Compound, Symmetry, Method, Remark, Result
double perovskite Sr2CoNbO6, Fm-3m, r²SCAN+U shifted to the HSE06 gap, -, n∞ 2.23; electronic dielectric constant 4.95; index of refraction n for 589 nm light 2.30; Abbe number (νd) 22; direct absorption onset at α = 1 μm⁻¹ 3.94 eV; theoretical E_onset − Eg 0.14 eV
Ta2Nb9, C2/m, r2SCAN, -, "plasma frequency 6.97 eV; square root of the mean-square Fermi velocity 4.95 ×10⁵ m/s; λ × ρ0 5.48 ×10⁻¹⁶ Ω m²; minimum plasma frequency 6.77 eV; ωp,max 7.16 eV; ρλ along the most favorable axis 5.25 ×10⁻¹⁶ Ω m²"
YPaPu2N4, P2/m, r2SCAN, -, total magnetic moment per atom 0.0 μB/atom
AgTi2Se4, P2/m, r2SCAN, -, average Ag Bader charge 0.45 e; average Ti Bader charge 1.67 e; average Se Bader charge -0.95 e
Ba3SrPa2O9, C2, HSE06, -, theoretical energy band gap 5.2 eV
CaRh2Sn2, I4/mmm, r2SCAN, -, Ca 3d partial density of states at the Fermi level per eV per Ca atom 0.23; Rh 4d partial density of states at the Fermi level per eV per Rh atom 0.36; Sn 5s partial density of states at the Fermi level per eV per Sn atom 0.037; Sn 5p partial density of states at the Fermi level per eV per Sn atom 0.25
ordered Mg0.5Zn0.5Ga7, Cmmm, r2SCAN, -, average Bader volume of Mg 6.3 Å³; average Bader volume of Zn 15.6 Å³; average Bader volume of Ga 18.6 Å³
BaSrZnTe3, Pnma, r²SCAN+rVV10, -, electron density-of-states effective mass 0.58 m₀; NC (300 K) 1.1e+19 cm^-3; energy separation to the next conduction band 0.00 eV; hole mass 1.1 m₀; density of states effective mass of holes 1.5 m₀; valence band effective density of states Nv at 300 K 4.8e+19 cm^-3
KAg2PS4, I-42m, r2SCAN, -, Vzz(P) 0.53 ×10²¹ V/m²; asymmetry parameter of the electric field gradient at P 0.00; Vzz(S) 18.4 ×10²¹ V/m²; asymmetry parameter of the electric field gradient at S 0.51; size of the S NMR quadrupolar coupling CQ 30.9 MHz; max. NQR freq. (S) 16.1 MHz
CuAu5In2, Pbam, r2SCAN, -, atomic volume 18 Å3/atom
MgFe2, P6_3/mmc, r2SCAN, "metallic, and in good metals electrons carry most of the heat", "Pugh ratio (K/G) 1.72; longitudinal speed of sound 5.73 km/s; shear-wave speed cs 3.28 km/s; mean sound speed 3.64 km/s; characteristic Debye temperature Θ 445 K; κph,min 1.2 W m-1 K-1"
ordered Y3GeTe1.5Se0.5, C2/m, r²SCAN+rVV10, -, atomic volume 27 Å3/atom